compound  space group  case  theory  remark  result
Ba3Ca3Bi2SbH3  R32  -  DFT-r2SCAN  without LO-TO splitting  highest optical phonon frequency at Γ 771 cm^-1
Ti₃MoN₂  Imma, orthorhombic  on the lattice of HfTi3N2  MACE-MPA-0 (machine-learned potential)  without LO-TO splitting  highest optical phonon frequency at Γ 516 cm^-1
Rb₂LaBiTe₃S  Pm, monoclinic  -  PET-OMAD-S (machine-learned potential)  -  aggregate shear-wave velocity VS 1.558 km s⁻¹; ΘD (elastic) 156.0 K
HfPtSi  F4̄3m, cubic  at 5 GPa  DFT-PBEsol  -  calculated bandgap energy 1.4 eV
HfSeH2  Pmn21  +2% uniaxial strain along [100]  PET-OMAD-S (machine-learned potential)  -  E(ε) − E(0) 1.856 meV/atom; applied uniaxial stress (σ > 0 for tension) 3.052 GPa
Ga2AlN3  I-4m2  +0.8% uniaxial strain along [110]  DFT-PBEsol  -  wavenumber of the lowest-lying optical phonon at the Brillouin zone centre (negative if imaginary) 173.1 cm^-1; lattice thermal conductivity at 300 K, averaged over x, y and z 112.3 W/(m K); phonon thermal conductivity κph in the plane normal to c at 300 K 129.3 W/(m K); average κL at 300 K (isotopically pure) 122.3 W/(m K)
Ru₅PdSi₄  P4/mmm, tetragonal  -  DFT-HSE06  doubtful: it includes the strain energy of another functional's geometry  ΔEf -0.6 eV per atom
MgZr₂Rh  P4mm, tetragonal  at 4.5 GPa  optB88-vdW  -  average volume per atom 19 Å^3/atom
ordered CuIn₀.₅Ga₀.₅Se₂  I4̄2m, tetragonal  -  r²SCANh  -  calculated Eg (direct) 0.714 eV
ordered CaSi₀.₅Ge₀.₅O₃  Fm3̄m, cubic  -  DFT-PBEsol  -  harmonic average of the effective mass of holes over crystal directions 0.881 m₀; Voigt–Reuss–Hill shear modulus 141.8 GPa; polycrystalline Young's modulus (Hill) 347.5 GPa; maximum phonon frequency at Γ (simulation cell) 896.3 cm^-1; VRH Poisson's ratio 0.225; longitudinal sound speed in the polycrystalline material 9.210 km s⁻¹
Mg₃CuZn₂  P4/mmm, tetragonal  -  DFT-PBEsol  without LO-TO splitting  highest optical phonon frequency at Γ 256 cm^-1
YSbS₃  P2₁/m, monoclinic  -  AK13  -  average ε∞ 7.849; zero-frequency electronic refractive index (directional average) 2.802